Crystal & Case & Method & Remark & TS energy relative to separated reactants [eV] & E$_{TS}$ − E$_{IS}$, with the adsorbed state as initial state (IS) [eV] \\
\hline
amorphous SiO$_2$ with 4.1 OH per 100 Å² of surface & reaction [C2H3O2]* + Hf(MeCp)2Me2 → Me* + [C2H3O2]Hf(MeCp)2Me (Hf(MeCp)2Me2 = dimethylbis(methylcyclopentadienyl)hafnium) at a full inhibitor layer of acetic acid (bound by AcOH + OH* → C2H3O2* + H2O; 3.4 per nm²), 1.45 nm² of surface per supercell & rev-vdW-DF2//r²SCAN+rVV10 & not checked against measurements; an unconfirmed saddle; one patch of a glass that a learned potential made; the slab has a lower form & 0.61 & 1.40 \\